compound & case & functional & remark & minimum energy thermochemically required for the reaction at 0 K [eV] \\
\hline
dissociative electron attachment to gas-phase CrOF yielding CrF⁻ + O & - & ωB97M-V//ωB97X-D3(BJ) & not checked against measurements; unsure, as CCSD(T) disagrees & 3.92 \\
Ru(CO)$_{4}$⁻ formation through loss of neutral PH$_{3}$ in DEA to gaseous Ru(CO)$_{4}$(PH$_{3}$) & - & r²SCAN-D4//ωB97X-D3(BJ) & not checked against measurements & -0.87 \\
dissociative electron attachment to gas-phase TiCl$_{2}$(OH)$_{2}$ yielding TiCl(OH)$_{2}$⁻ + Cl & - & B2GP-PLYP-D3(BJ)//ωB97X-D3(BJ) & not checked against measurements; a ground state's spin is unsure & 3.52 \\
gas-phase dissociative ionization e⁻ + GeMe3(SiCl3) → GeMe3 + SiCl3⁺ + 2 e⁻ & - & r²SCAN-D4//ωB97X-D3(BJ) & not checked against measurements & 11.10 \\
gas-phase dissociative electron attachment e⁻ + ZnEt(SH) → Zn(SH) + C2H5⁻ & - & PBE0-D3(BJ)//ωB97X-D3(BJ) & not checked against measurements & 3.13 \\
the gas-phase dissociative ionization e⁻ + Si(CF3)Cl → SiCl⁺ + CF3 + 2 e⁻ & - & r²SCAN-D4//ωB97X-D3(BJ) & not checked against measurements & 10.16 \\
gas-phase dissociative electron attachment e⁻ + 2-C5F8 → C2F5 + CF3CC⁻ & parent molecule: octafluoro-2-pentyne & ωB97M-V//ωB97X-D3(BJ) & not checked against measurements & 1.19 \\
gas-phase dissociative electron attachment e⁻ + RhMeCl2 → RhMeCl⁻ + Cl & - & PBE0-D3(BJ)//ωB97X-D3(BJ) & not checked against measurements; a ground state's spin is unsure & 1.01 \\